r2SCAN+rVV10 run on bare GaAs(110), reaction Al(CH3)3(g) → Al(CH3)2* + CH3* (dissociative adsorption; Al(CH3)2 goes to the As atom and CH3 to the Ga atom) at two bonded surface atoms (bare Ga and bare As), 1.35 nm² simulation cell finished: d(Al–As) at the TS (bond formed) = 2.43 Å, d(C–Ga) at the TS (bond formed) = 2.02 Å, TS bond length of the Al–C bond that is cleaved = 2.65 Å, lower bound on the TS imaginary frequency = 50 cm-1